Computed values

formula, symmetry, system, theory, remark, result
BaAl2Cd2, I4/mmm, -, PBEsol, -, "elastic constant C33 75.46 GPa; elastic constant C44 23.96 GPa; Drude plasma energy (mean over directions) 5.354 eV; Drude plasma energy (in the basal plane) 5.747 eV; Drude plasma energy (along c) 4.465 eV; resistivity times mean free path, ρλ (mean over directions) 14.16 10⁻¹⁶ Ω m²"
GeS2, I-42d, at 6 GPa, r2SCAN, doubtful: two programs disagree under PBEsol, mean lattice thermal conductivity at 300 K 7.285 W/(m K); lattice thermal conductivity along the c axis at 300 K 10.24 W/(m K); mean lattice thermal conductivity at 300 K with a single isotope of each element 7.605 W/(m K)
SrCo₂In₂, "I4/mmm, No. 139", -, LDA, -, volume 19.1 Å³/atom
NaCuS, "P6₃/mmc, No. 194", -, vdW-DF2, -, bulk modulus 40 GPa
fergusonite LuNbO4, C2/c, -, SevenNet-0 (machine-learned potential), -, volume 12.1 Å³/atom
CoPt₂Ni, "P2/m, No. 10", "(001) biaxial strain, ε_∥ = +2.4%, ε_⊥ = 0", r2SCAN, -, lowest optical phonon at the zone centre (negative if imaginary) 79.60 cm⁻¹
CoPdNi₂, "R3m, No. 160", "(0001) biaxial strain, ε = -1.2%", PBEsol, -, volume 11.5 Å³/atom
Sc₂TiNbO₇, "Cm, No. 8", -, PBEsol, -, density of states within about 0.4 eV of the Fermi level 0.334 states/eV per atom; shear modulus (Hill average) 46.08 GPa; Young's modulus (Hill average) 123.6 GPa; Poisson's ratio (Hill average) 0.341; longitudinal speed of sound in a polycrystal 7.009 km/s; transverse speed of sound in a polycrystal 3.442 km/s
VSi₂I₆, "C2/m, No. 12", -, r2SCAN, -, largest spin moment on one atom 2.639 μB
LaCuO, "P4/nmm, No. 129", -, mBEEF, -, density of states within about 0.2 eV of the Fermi level 0.238 states/eV per atom
cubic scandium(III) nitride, -, "(110) biaxial strain, ε_∥ = +3%, ε_⊥ = 0", OFR2, -, "energy relative to the unstrained cell 30.79 meV/atom; mean in-plane stress, positive in tension 14.20 GPa"
β-silver aluminium oxide, -, strained +2.4% in shear between [001] and [010], PBEsol, -, energy relative to the unstrained cell 0.694 meV/atom; shear stress 0.736 GPa
zinc fluorozirconate (ZnZrF₆), "R3̄, No. 148", -, PBEsol, -, formation energy -3.20 eV/atom
MgZnYSi₂, "Pmmm, No. 47", -, r2SCAN, -, density 4.191 g/cm³; mean distance to the nearest neighbour 2.589 Å; mean distance from Mg to its 8 nearest neighbours 2.778 Å; mean distance from Zn to its 8 nearest neighbours 2.729 Å
SnSeTe, P-3m1, +1.5% biaxial strain in the (0001) plane, HSE06, -, calculated band gap 0.00 eV
Rb₂MgZn₂Se₄, "C2/m, No. 12", -, SevenNet-l3i5 (machine-learned potential), -, shear modulus (Hill average) 12.82 GPa; Young's modulus (Hill average) 32.99 GPa; Poisson's ratio (Hill average) 0.287; longitudinal speed of sound in a polycrystal 3.157 km/s; transverse speed of sound in a polycrystal 1.726 km/s; elastic Debye temperature 189.8 K